W(110) slab with a p(2×1) array of O adatoms in threefold-coordinated hollows (½ monolayer), Cl atom (in Cl3Ti; bonded to Ti, and to 2 W of the surface) of the adsorbed product of the step TiCl4 → TiCl3* + Cl*, surface coverage 0.88 nm⁻² by r2SCAN+rVV10 (remark: the product may have lower forms) → length of the Cl–Ti bond 2.57 angstrom, distance from Cl to the nearest surface W atom 2.55 angstrom, longest Cl–W bond length to the surface 2.77 angstrom, vertical offset Δz from the highest non-H atom of the pre-adsorption surface 1.1 angstrom